TaCo6Ag5 (Cmmm) was studied in r2SCAN, where its magnetic moment equals 0.85 μB/atom.